{"formula": "near-interface C vacancy at nitrided SiO2 on the polar faces of 4H-SiC", "case": "1.3 Å into the 4H-SiC from interface 1, the Si face, (0001), of 4H-SiC against nitrided SiO2, at a site bonded to 4 Si", "xc": "r²SCAN", "remark": "one site in one model; the same calculation in HSE06 missed its lab check", "transition level above valence band of 4H-SiC (0/-1) [eV]": 2.38}